amorphous InGaZnO4 with a low mass density of 4.75 g cm⁻³, In atom (neighbours O at 2.09, 2.16, 2.18, 2.22, 2.24 and 2.35 Å; nearest metal Zn at 3.05 Å; 4.38 Å from the defect) at an O vacancy (charge +1; the missing O was bonded to 3 In; nearest metals In at 2.0 Å, In at 2.3 Å, In at 2.4 Å, Ga at 3.3 Å and Ga at 3.7 Å)
functional: LAK on r2SCAN geometries
remark: not checked against measurements; a learned potential made the glass; the isotropic part lacks core polarization; this form is never the stable one in HSE06
isotropic ¹¹⁵In HFCC: 25.2 MHz
A_min(¹¹⁵In) (hyperfine principal value of smallest magnitude): 24.4 MHz
A_mid(¹¹⁵In) (hyperfine principal value of intermediate magnitude): 25.2 MHz
¹¹⁵In hyperfine coupling tensor principal component (largest in magnitude): 26.0 MHz